Simulation summary

With DFT (LDA), we obtain for a film, in (110) orientation, of TiRu (roughly 9 Å in thickness, outermost Ti sites occupied by Fe) a computed E_gap of 0.00 eV.
Calculations on the (001) surface plane of HfTaSi in #139 (7.2-Å-thick slab) with DFT-HSE06 yield a computed E_gap of 0.00 eV.
With DFT-HSE06, we obtain for the (100) surface plane of ordered CuIn0.5Al0.5Se2 in #121 (11.3-Å-thick slab) a computed E_gap of 1.26 eV.
Calculations on the (100) surface plane of TiTa in #65 (9.3-Å-thick slab) with HISS yield a computed E_gap of 0.00 eV.